[transition-state theory on optB88-vdW//r²SCAN+rVV10] amorphous HfO2 with 6.7 OH/nm², reaction [C2F3O2]* + Hf(NMe2)4 → NMe2* + [C2F3O2]Hf(NMe2)3* (Hf(NMe2)4 = tetrakis(dimethylamido)hafnium) at a full inhibitor layer of CF3COOH (bound by CF3COOH + OH* → C2O2F3* + H2O; 4.2 per nm²), less one molecule per cell,, in-plane cell area 1.19 nm², pressure of the gas 10 Pa (remark: not checked against measurements; from a constrained structure, not a true saddle; one patch of a glass that a learned potential made; the constraint may raise the top; with estimated vibrations): common logarithm of the forward reaction rate coefficient (per second, from the adsorbed state) at 250 °C = 1.4
[transition-state theory on optB88-vdW//r²SCAN+rVV10] a-Si3N4 slab terminated by NH2 (4.3 nm⁻²) and NH (4.3 nm⁻²), reaction [C11H19O2]* + Hf(NMe2)4 → NMe2* + [C11H19O2]Hf(NMe2)3 (Hf(NMe2)4 = tetrakis(dimethylamido)hafnium) at a full inhibitor layer of 2,2,6,6-tetramethyl-3,5-heptanedione (enol) (bound by Hthd + NH2* → C11H19O2* + NH3; 1.7 per nm²), less one molecule per cell,, in-plane cell area 1.16 nm², pressure of the gas 10 Pa (remark: not checked against measurements; from a constrained structure, not a true saddle; its edge-sharing tetrahedra may be unusually reactive; one patch of a glass that a learned potential made; other bonds change too; the reference layer relaxed to a lower form; the slab has a lower form; with estimated vibrations): common logarithm of the forward reaction rate coefficient (per second, from the adsorbed state) at 250 °C = -41.2
[transition-state theory on rev-vdW-DF2//r²SCAN+rVV10] SiOCH model surface of methylated a-SiO2 (2.8 Si-CH3/nm², 1.4 OH/nm²), reaction [C2H3O2]* + HfCl4 → Cl* + [C2H3O2]HfCl3 at a full inhibitor layer of acetic acid (bound by AcOH + OH* → C2H3O2* + H2O; 0.7 per nm²), in-plane cell area 1.45 nm², pressure of the gas 10 Pa (remark: not checked against measurements; one patch of a glass that a learned potential made; the slab may have a lower form; with estimated vibrations): common logarithm of the forward reaction rate coefficient (per second, from the adsorbed state) at 250 °C = -0.8
[transition-state theory on optB88-vdW//r²SCAN+rVV10] amorphous Al2O3 with 7.2 OH/nm², reaction HfCpCl3 → Hf(C5H5)Cl2* + Cl* (with one of the surface's OH pulled off it and onto the Hf in the product's settled form; HfCpCl3 = trichloro(cyclopentadienyl)hafnium), in-plane cell area 1.11 nm², pressure of the gas 10 Pa (remark: r2SCAN+rVV10 missed its lab check on sticking probabilities; includes a surface proton's move; one patch of a glass that a learned potential made; other bonds change too; the saddle may be that of another motion; the slab has a lower form): common logarithm of the forward reaction rate coefficient (per second, from the adsorbed state) at 250 °C = 2.5
[transition-state theory on optB88-vdW//r²SCAN+rVV10] bare Ru(0001), reaction [C2H5O]* + Ru(EtCp)2 → EtCp* + [C2H5O]Ru(EtCp) (Ru(EtCp)2 = bis(ethylcyclopentadienyl)ruthenium) at a full inhibitor layer of ethanol (bound by EtOH → C2H5O* + ½ H2; 5.7 per nm²), 1.57 nm² cell, gas at 10 Pa (remark: not checked against measurements; from a constrained structure, not a true saddle; the top may be a constrained point on the way into the layer; with estimated vibrations): common logarithm of the forward reaction rate coefficient (per second, from the adsorbed state) at 250 °C = -15.1